Calculated properties

formula, symmetry, system, functional, remark, result, experiment
zinc-blende GaAs, F-43m, "Au on Ga's site, net spin 2 μB at charge 0 and 1 μB at charge -1", DD-r2SCAN, the spin is unsure, (0/-1) CTL above the VBM 0.45 eV; (0/-1) CTL below the CBM 0.90 eV, "GaAs (F-43m): defect level above the valence band 0.397 eV (for Au, acceptor, substitutional, DLTS), defect level above the valence band 0.4 eV (for Au, acceptor, Hall effect)"
ordered In₀.₂₅Al₀.₇₅P, P4̄3m, "Pd substituting for In (Pd_In), alloy with an ordered atomic arrangement", DD-RSH-CAM, less sure for a partly filled d or f shell, (+1/0) CTL above the VBM 0.41 eV; (+1/0) CTL below the CBM 2.14 eV; (0/-1) CTL above the VBM 1.14 eV; (0/-1) CTL below the CBM 1.41 eV; (-1/-2) CTL above the VBM 1.95 eV; (-1/-2) CTL below the CBM 0.60 eV, -